fcc Au; GGA-PBE; electronic DOS in a window of about ±0.2 eV centered on the Fermi energy 0.291 states/eV per atom; average Fermi velocity 13.30 10⁵ m/s; GH 18.93 GPa; E_VRH 54.36 GPa; C11 155.4 GPa; C12 133.3 GPa; vs experiment: shear modulus 28 GPa (fcc, 293 K), Young's modulus 80 GPa, C11 186 GPa (fcc, single crystal, 298 K), C12 157 GPa (fcc, single crystal, 298 K)
tetragonal PdAs₂ (I4/mmm, no. 139); LDA (VWN); electronic DOS in a window of about ±0.2 eV centered on the Fermi energy 0.412 states/eV per atom; average Fermi velocity 7.888 10⁵ m/s